Simulation summary

1. SBr$_{3}$ [Cm]: rev-vdW-DF2 ΔH$_{f}$ -0.23 eV/atom
2. Ti$_{2}$FeN [R-3m]: DFT (LDA) atomic volume 11.0 Å³/atom
3. CaTiF$_{6}$ [Fm-3m], biaxially strained by +1% in the (001) plane: WC (remark: doubtful) orientationally averaged effective hole mass (harmonic average) 5.046 m₀
4. CrMoC$_{2}$ [P-6m2]: DFT (r2SCAN) ΔH$_{f}$ -0.03 eV/atom
5. CrPt$_{7}$ [I4/mmm]: MACE-MPA-0 (machine-learned potential) (remark: without LO-TO splitting) highest Γ-point phonon frequency 200 cm-1
6. NaTlO [Pmmn]: AM05 theoretical E$_{g}$ 0.57 eV
7. Mg$_{5}$Zr$_{4}$ [I4/mmm]: AM05 average DOS within approximately ±0.2 eV of the Fermi level 0.716 states/eV per atom
8. SnGe [P6$_{3}$mc]: MS2 (remark: doubtful: it includes the strain energy of another functional's geometry) ΔH$_{f}$ 0.05 eV/atom